First-principles data

Formula, Space group, Case, Functional, Remark, Result, measured
ordered Ge0.3Si0.7, "Cm, #8", -, GFN1-xTB (tight binding), -, computed widest gap near the Fermi level 0.389 eV; computed gap between filled and empty levels 0.389 eV, "Ge0.3Si0.7 (alloy, amorphous): optical gap = 1.55 eV (film, hydrogenated (a-Si1-xGex:H), glow discharge)"
In2GaP2As, "P3m1, #156", -, HSEsol, -, computed widest gap near the Fermi level 0.924 eV; computed gap between filled and empty levels 0.924 eV, -
Zr2TiSnN4Cl4, "Fmm2, #42", -, DFT-PBE, -, computed widest gap near the Fermi level 1.303 eV; computed gap between filled and empty levels 1.303 eV, -
MgLa2GeO6, "Pmm2, #25", "neutral O vacancy (site 1 of 5), 30 atoms per supercell", DFT-PBE, -, computed widest gap near the Fermi level 2.983 eV; computed gap between filled and empty levels 2.983 eV, -
HfZrTi2O8, I-4m2, "neutral Ti vacancy (site 2 of 2), 36-atom cell", DFT-PBEsol, -, computed widest gap near the Fermi level 2.052 eV; computed gap between filled and empty levels 0.137 eV, -
tetragonal SrC2, "I4/mmm, #139", "Ba substituting for Sr, substituted fraction x = 1/8", DFT-PBE, -, computed widest gap near the Fermi level 1.705 eV; computed gap between filled and empty levels 1.705 eV, -
SnGeO4, Pnc2, "neutral Ge vacancy, 24-atom cell", hybrid DFT (HSE06), doubtful, computed widest gap near the Fermi level 1.911 eV, -
La3FeO6, "R3, #146", -, DFT (r2SCAN), -, computed widest gap near the Fermi level 1.950 eV; computed gap between filled and empty levels 1.950 eV, -
proustite (Ag3AsS3), -, -, DFT (r2SCAN), -, computed widest gap near the Fermi level 1.333 eV; computed gap between filled and empty levels 1.333 eV, band gap = 2.0 eV (approximate)
GaAl3P2Sb2, "P-4m2, #115", "S substituting for P, substituted fraction x = 1/8", LAK, -, computed widest gap near the Fermi level 1.049 eV; computed gap between filled and empty levels 0.000 eV, -
BaSb2O6, "P-31m, #162", "neutral O vacancy, 27 atoms per supercell", DFT-PBEsol, -, computed widest gap near the Fermi level 1.594 eV; computed gap between filled and empty levels 1.594 eV, -
ordered Sn0.1Si0.4Ge0.5, "I-4, #82", -, mBJ, -, computed widest gap near the Fermi level 1.139 eV; computed gap between filled and empty levels 1.139 eV, -